Formula & System & Functional & Al-O distance at the transition state (a bond that the reaction forms) [Å] & C-O distance at the transition state (a bond that the reaction forms) [Å] & Al-C distance at the transition state (a bond that the reaction breaks) [Å] & O-N distance at the transition state (a bond that the reaction breaks) [Å] & Lower bound on the transition state's imaginary frequency [cm-1] \\
\hline
α-cristobalite SiO2(101) with 4.9 single silanols per nm² & reaction O-AlMeCl* + N2O → O-AlCl(OMe)* + N2 (oxidant's insertion; following O-H* + AlMe2Cl → O-AlMeCl* + CH4; the grafted Al is bonded to one O and one OH of the surface), 1.63 nm² cell & r2SCAN+rVV10 & 1.88 & 2.23 & 2.09 & 1.52 & 746 \\